| formula | symmetry | system | theory | remark | result | expt. |
|---|---|---|---|---|---|---|
| AcSiSe3 | P21/c | (011) surface | band alignment in G0W0 (on r2SCAN's bands) | - | ionisation energy by G0W0 at the most stable face 6.13 eV; electron affinity by G0W0 2.41 eV | - |
| pyrochlore Y2Zr2O7 | - | (2 1 1) surface | band alignment in G0W0 (on r2SCAN's bands) | a learned potential puts a cut that couldn't be used 0.28 J/m² lower | ionisation energy by G0W0 at the most stable face 6.33 eV; electron affinity by G0W0 1.41 eV | - |
| Li2(NH3)2Te | No. 12 | (0 0 1) surface | band alignment in G0W0 (on r2SCAN's bands) | - | ionisation energy by G0W0 at the most stable face 4.22 eV; electron affinity by G0W0 -0.07 eV | - |
| K2SrO2 | No. 60 | (1 0 0) surface | band alignment in G0W0 (on r2SCAN's bands) | - | ionisation energy by G0W0 at the most stable face 4.34 eV; electron affinity by G0W0 0.38 eV | - |
| Zn3GaS4Br | No. 82 | (0 0 1) surface | band alignment in G0W0 (on r2SCAN's bands) | - | ionisation energy by G0W0 at the most stable face 8.77 eV; electron affinity by G0W0 5.54 eV | - |
| Ba3BeO4 | R-3c | (0001) surface | band alignment in G0W0 (on r2SCAN's bands) | about 1.1 eV less on a face of like energy | ionisation energy by G0W0 at the most stable face 4.74 eV; electron affinity by G0W0 -0.01 eV | - |
| Na4(BH4)3Br | No. 111 | (1 0 0) surface | band alignment in G0W0 (on r2SCAN's bands) | - | ionisation energy by G0W0 at the most stable face 9.10 eV; electron affinity by G0W0 at the most stable face -0.16 eV | - |
| Lu2TiO5 | No. 63 | (1 1 0) surface | band alignment in G0W0 (on r2SCAN's bands) | about 0.3 eV more on a face of like energy | ionisation energy by G0W0 at the most stable face 7.27 eV; electron affinity by G0W0 1.91 eV | - |
| Bi3InO6 | No. 148 | (21-34) surface | band alignment in G0W0 (on r2SCAN's bands) | a learned potential puts a cut that couldn't be used 0.16 J/m² lower | ionisation energy by G0W0 at the most stable face 5.94 eV; electron affinity by G0W0 2.36 eV | - |
| La3ScO6 | No. 148 | (21-34) surface | G0W0@r2SCAN, with the vacuum from r2SCAN | - | ionisation energy by G0W0 at the most stable face 5.81 eV; electron affinity by G0W0 at the most stable face -0.70 eV | - |
| SiC | No. 223 | (1 1 0) surface | band alignment in G0W0 (on r2SCAN's bands) | - | ionisation energy by G0W0 at the most stable face 6.69 eV; electron affinity by G0W0 3.59 eV | SiC (4H, P63mc): electron affinity 3.7 eV; SiC (cubic, F-43m): ionisation energy 7 eV (photoemission threshold) |
| Ba3AlO3NH2 | Fmm2 | (110) surface | band alignment in G0W0 (on r2SCAN's bands) | a learned potential puts a cut that couldn't be used 0.07 J/m² lower | ionisation energy by G0W0 at the most stable face 5.51 eV; electron affinity by G0W0 0.29 eV | - |
| LaAl3O6 | No. 15 | (1 0 -1) surface | band alignment in G0W0 (on r2SCAN's bands) | - | ionisation energy by G0W0 at the most stable face 8.70 eV; electron affinity by G0W0 at the most stable face 1.81 eV | - |
| Ba2MgSe3 | No. 62 | (0 0 1) surface | band alignment in G0W0 (on r2SCAN's bands) | from the mean of two faces 0.9 eV apart; about 0.6 eV less on a face of like energy | ionisation energy by G0W0 at the most stable face 6.00 eV; electron affinity by G0W0 2.36 eV | - |
| TlMgF3 | No. 194 | (10-10) surface | band alignment in G0W0 (on r2SCAN's bands) | from the mean of two faces 0.5 eV apart | ionisation energy by G0W0 at the most stable face 8.64 eV; electron affinity by G0W0 at the most stable face 0.97 eV | - |
| Mg3WN4 | No. 121 | (1 0 1) surface | band alignment in G0W0 (on r2SCAN's bands) | about 2.0 eV more on a face of like energy | ionisation energy by G0W0 at the most stable face 5.40 eV; electron affinity by G0W0 0.74 eV | - |